First-principles data

PET-MAD-S 1.6 (machine-learned potential) gives ordered Hf0.75Ti0.25O2 [I-42m] an enthalpy of mixing ΔH_mix from the P42/nmc end members HfO2 and TiO2 of -37.41 meV per atom.
PBEsol gives ordered Hf0.5Ti0.5O2 [I41/a] (remark: doubtful: the cell and its end members may not have kept one structure) an enthalpy of mixing ΔH_mix from the P42/nmc end members HfO2 and TiO2 of -57.56 meV per atom.
SevenNet-0 (machine-learned potential) predicts that ordered Hf0.25Ti0.75O2 [I-42m] (remark: doubtful: the cell and its end members may not have kept one structure) has an enthalpy of mixing ΔH_mix from the P42/nmc end members HfO2 and TiO2 of -5.191 meV per atom.